Calculated properties

At the PBEsol on r2SCAN+rVV10 geometries level, a shorted metal-ferroelectric-metal structure of Pca2_1 Hf0.5Zr0.5O2(001) with Hf(0001) as top and bottom electrodes (8 cation planes thick, ordered alloy, hcp Hf strained to fit the film, abrupt single-domain model, polarization counted from cubic fluorite, polarized from bottom to top, with one O moved from the film's outermost layer into the electrode at the bottom interface, one per 79 Å², neutral cell) (remark: the same calculation in r2SCAN+rVV10 missed its lab check; the electrode is strained by up to 5.1%) shows an energy to remove that O from the film and insert it into the electrode of 0.05 eV.
According to PBEsol on r2SCAN+rVV10 geometries, a shorted metal-ferroelectric-metal structure of Pca2_1 HfO2(001) with Rh(110) as top and bottom electrodes (8 cation planes thick, fcc Rh strained to fit the film, abrupt single-domain model, polarization counted from cubic fluorite, polarized from bottom to top, with one O moved from the film's outermost layer into the electrode at the top interface, one per 79 Å², neutral cell) (remark: the same calculation in r2SCAN+rVV10 missed its lab check; includes a slide or shear of the stack) has an energy to remove that O from the film and insert it into the electrode of 3.78 eV.
At the RPBE on r2SCAN+rVV10 geometries level, a shorted metal-ferroelectric-metal structure of Pca2_1 Hf0.5Zr0.5O2(001) with Ti(0001) as top and bottom electrodes (8 cation planes thick, ordered alloy, hcp Ti strained to fit the film, abrupt single-domain model, polarization counted from cubic fluorite, polarized from bottom to top, with one O moved from the film's outermost layer into the electrode at the bottom interface, one per 79 Å², neutral cell) (remark: the same calculation in r2SCAN+rVV10 missed its lab check; the film became distorted at an interface) shows an energy to remove that O from the film and insert it into the electrode of 0.38 eV.
At the RPBE on r2SCAN+rVV10 geometries level, a shorted capacitor of polar (Pca21) ZrO2 (001) between CoAl(110) electrodes (8 cation planes thick, CsCl-type CoAl strained to fit the film, abrupt single-domain model, polarization counted from cubic fluorite, polarized from bottom to top, with one O moved from the film's outermost layer into the electrode at the bottom interface, one per 80 Å², neutral cell) (remark: the same calculation in r2SCAN+rVV10 missed its lab check; the electrode is strained by up to 6.5%; an energy is sensitive to spin) shows an energy to remove that O from the film and insert it into the electrode of 3.28 eV.
At the PBEsol on r2SCAN+rVV10 geometries level, a shorted metal-ferroelectric-metal structure of Pca2_1 Hf0.5Zr0.5O2(001) with Ta(110) as top and bottom electrodes (8 cation planes thick, ordered alloy, bcc Ta strained to fit the film, abrupt single-domain model, polarization counted from cubic fluorite, polarized from bottom to top, with one O moved from the film's outermost layer into the electrode at the top interface, one per 79 Å², neutral cell) (remark: the same calculation in r2SCAN+rVV10 missed its lab check) shows an energy to remove that O from the film and insert it into the electrode of 0.91 eV.